Calculated properties

formula	space group	system	functional	remark	result
TaN	P-6m2	randomly placed N vacancies, 11.8 per 100 lattice sites, or 24% of the N sites	DFT (PBEsol)	-	smallest nearest-neighbour separation between nitrogen atoms 2.81 Å; d_min(N–Ta) 2.12 Å; smallest nearest-neighbour separation between tantalum atoms 2.51 Å
Al1 Ru1	Pm-3m, No. 221	nitrogen atoms inserted at random interstitial positions, c = 11.8/100 per lattice site	DFT (PBEsol)	-	smallest nearest-neighbour separation between nitrogen atoms 2.49 Å; d_min(N–Al) 1.76 Å; d_min(N–Ru) 1.82 Å; smallest nearest-neighbour separation between aluminum atoms 2.47 Å; d_min(Al–Ru) 2.37 Å; smallest nearest-neighbour separation between ruthenium atoms 2.75 Å
Al	Fm-3m, No. 225	nitrogen atoms inserted at random interstitial positions, c = 12.0/100 per lattice site	DFT (PBEsol)	-	smallest nearest-neighbour separation between nitrogen atoms 2.87 Å; d_min(N–Al) 1.83 Å; smallest nearest-neighbour separation between aluminum atoms 2.61 Å
Ti54Si36N10 as a non-crystalline solid	-	liquid-quenched	DFT (PBEsol)	a learned potential made the glass	minimum N–N pair distance r_min 2.52 Å; closest N···Si contact 1.86 Å; closest N···Ti contact 1.89 Å; minimum Si–Si pair distance r_min 2.24 Å; closest Si···Ti contact 2.35 Å; minimum Ti–Ti pair distance r_min 2.50 Å
Ir	Fm-3m	randomly placed interstitial N atoms, 2.9 per 100 lattice sites	DFT (PBEsol)	-	smallest nearest-neighbour separation between nitrogen atoms 2.65 Å; d_min(N–Ir) 1.88 Å; smallest nearest-neighbour separation between iridium atoms 2.49 Å
C1 Ti1	Fm-3m, No. 225	random distribution of N on the C sublattice, concentration 6% on the carbon sublattice, 2.9 per 100 sites overall	DFT (PBEsol)	-	smallest nearest-neighbour separation between nitrogen atoms 3.01 Å; d_min(N–C) 3.01 Å; d_min(N–Ti) 2.13 Å; smallest nearest-neighbour separation between carbon atoms 3.01 Å; d_min(C–Ti) 2.13 Å; smallest nearest-neighbour separation between titanium atoms 3.02 Å
Rh	Fm-3m, No. 225	nitrogen atoms inserted at random interstitial positions, c = 2.9/100 per lattice site	DFT (PBEsol)	-	smallest nearest-neighbour separation between nitrogen atoms 2.88 Å; d_min(N–Rh) 1.95 Å; smallest nearest-neighbour separation between rhodium atoms 2.57 Å